At the vdW-DF-cx level, Rb2La2S3 (space group R-3m) shows a sliding energy barrier of 0.11 meV Å⁻² and a barrier height for layer gliding (at the higher-barrier gap where there are two) of 0.11 meV Å⁻².